GeTiO4 (space group Cmmm, No. 65) | GW (G0W0 from PBE) | computed lowest direct bandgap: 2.881 eV